## reaction Ru(dmpd)2* → Ru(dmpd)* + dmpd* on Ru(0001) precovered with 5.0 H per nm², 1.59 nm² cell, dmpd: 2,4-dimethylpentadienyl
optB88-vdW//rev-vdW-DF2 results
remark: the same calculation in rev-vdW-DF2 missed its lab check on clean surfaces' barriers; the barrier may be far too high, as the path may not begin at the reactant's lowest pose; the search may have missed a lower arrangement of the layer; the clean surface's value is doubtful; the clean surface was searched harder than the layer; DFT didn't follow the whole path; the saddle is mainly another motion than the bond's breaking; it binds differently on the clean surface
difference in gas-referenced transition-state energy between the covered and clean surfaces (covered − clean): 0.63 eV

## product complex of the gas-phase reaction Hf(MeCp)2(CH3)2 + SiH(NH2)3 → HfH(MeCp)(CH3)2 + Si(NH2)3(cyclo[C(CH3)CHCHCHCH]), singlet; second reactant: a molecular model of a hydride on nitride; surface modeled: silicon nitride
ωB97X-D3(BJ) results
molar entropy at 298 K and 1 bar referenced to the isolated reactants: -188.5 J/(mol K)
hafnium–silicon interatomic distance for the additional bond joining the reactants: 3.11 Å
MBO(Hf–Si) for the additional bond between reactants 1 and 2: 0.14
length of the shorter additional bond between the reactants (Hf-N): 2.42 Å
Mayer BO (Hf-N, shorter additional reactant–reactant bond): 0.36
length of the longer additional bond between the reactants (Hf-N): 2.47 Å